Crystal  Space group  Case  Method  Remark  Electron affinity [eV]
orthorhombic BaCoO$_3$  Cmcm, No. 63  (100) surface, film thickness 5.7 Å  HSEsol  doubtful: this k-mesh is coarse for a metal  2.73
monoclinic La$_2$ScInO$_6$  P2$_1$/c, No. 14  (010) surface, film thickness 8.5 Å  HSE06 hybrid DFT  -  2.42
hexagonal BiSeBr  P6$_3$mc, No. 186  free-standing 2D crystal, 3-layer slab  MS2  doubtful  5.53
trigonal Pb$_2$CdTe$_3$  P-3m1, No. 164  (11-20) surface, film thickness 11.1 Å  r2SCAN+rVV10  -  4.03